{"formula": "Ga3Al3SbP2As3", "sg": "Cm", "xc": "GGA-PBEsol", "density [g/cm³]": 4.244, "mean distance to the nearest neighbour [Å]": 2.417, "lattice constant a [Å]": 6.940, "lattice constant b [Å]": 12.03, "lattice constant c [Å]": 6.939, "β of the conventional cell [°]": 109.4}